interstitial O in amorphous InGaZnO4 of low density (5.24 g/cm³), at a site where it rests at charge 0 as a peroxide ion, with O bonded to Ga at 1.91 Å, Ga at 1.95 Å, and O bonded to In at 2.17 Å
functional: r2SCAN
remark: a learned potential made the glass; not checked against measurements, and a related check on crystals missed; a single hole may be bound too weakly; one site in one model; a lower form of another sort isn't counted
(0/-1) charge transition level below the CBM: 0.55 eV
(-1/-2) charge transition level below the CBM: 1.13 eV
(0/-1) charge transition level above the VBM: 0.91 eV
(-1/-2) charge transition level above the VBM: 0.33 eV